gas-phase dissociative ionization e⁻ + SnMe2(NH2)2 → SnMe(NH2)2⁺ + CH3 + 2 e⁻ by PBE0-D3(BJ)//ωB97X-D3(BJ) (remark: not checked against measurements) => thermochemical onset at 0 K 9.03 eV
P at the Σ5 (310)[001] symmetric tilt grain boundary of Rh (fcc), 1.09 solute atoms per nm² by DFT (PBEsol) (remark: the same calculation in r2SCAN missed its lab check) => segregation energy at the most stable site, relative to the most stable site in bulk Rh (negative = bound) -1.77 eV